DFT results

Within r²SCAN, Rh2Pd2Pt (Cmcm) is found to have a closest Rh–Rh contact distance of 2.67 Å, a closest Rh–Pt contact distance of 2.69 Å and a closest Pd–Pd contact distance of 2.73 Å.
Within r²SCAN+rVV10, KNaHfCl₆ (P3̄1c) is found to have a closest Hf–Cl contact distance of 2.46 Å, a closest Na–Cl contact distance of 2.76 Å and a closest K–Cl contact distance of 3.08 Å.